SnS (space group I4/m), (100) slab, 5.5 Å thick layer | DFT-HSE06 | theoretical band gap 1.78 eV [experiment: bulk SnS (Pnma): band gap 1.06 eV (single crystal, 300 K, indirect, XPS and IPES)]
Ag₄Lu (space group I4/m), (101) slab, 10.5 Å thick layer | DFT-HSE06 | theoretical band gap 0.00 eV